Computed values

| Compound | Symmetry | System | Functional | Remark | E_f [eV per atom] |
|---|---|---|---|---|---|
| SnPbGe10S2Se10 | Cm, monoclinic | - | PBEsol | doubtful: it relaxed to a cell whose proportions differ from the given one's by over 8% | -0.29 |
| TaFeTe2 | P3m1 | - | r²SCAN+rVV10 | - | -0.21 |
| ThNAt | P4/nmm | - | r²SCAN+rVV10 | doubtful: it includes the strain energy of another functional's geometry | -2.10 |
| V4AgTe8 | F-43m, cubic | - | r2SCAN | - | -0.44 |
| IrRuNi6Ge2Si6 | R3, rhombohedral | - | r²SCAN+rVV10 | doubtful: it includes the strain energy of another functional's geometry | -0.40 |
| Cs2IrFCl5 | I4mm, tetragonal | - | r2SCAN | - | -1.63 |
| CoPt2Ni4 | R3m, rhombohedral | - | r²SCAN+rVV10 | doubtful: it includes the strain energy of another functional's geometry | 0.01 |
| NbW4S8Se2 | Cm, monoclinic | 2D sheet, layer count 1 | SG4 | doubtful: it includes the strain energy of another functional's geometry | -0.86 |